Computed values

Compound, Space group, Functional, Remark, Result
ZrAu3LiTe4, P-43m, r²SCAN+rVV10, -, E_above_hull 55 meV/atom; cohesive energy per atom 3.75 eV atom⁻¹; crystal density 7.77 g cm⁻³; formation energy with SOC -0.513 eV atom⁻¹
Np5CeP6, C2/m, r²SCAN, -, net spin moment 1.55 μ_B/atom
Al5Zn2Hf4, P2/m, r²SCAN, -, ⟨q_Bader⟩(Hf) 0.95 e; ⟨q_Bader⟩(Zn) -1.05 e; ⟨q_Bader⟩(Al) -0.34 e
RhMg3Sc4, P4/mmm, r²SCAN, "metallic, and in good metals electrons carry most of the heat", bulk modulus divided by modulus of rigidity 2.49; longitudinal acoustic velocity 5.10 km s⁻¹; transverse wave speed c_T 2.61 km s⁻¹; Debye velocity 2.92 km s⁻¹; T_Debye 313 K; minimum lattice contribution to the thermal conductivity 0.74 W m⁻¹ K⁻¹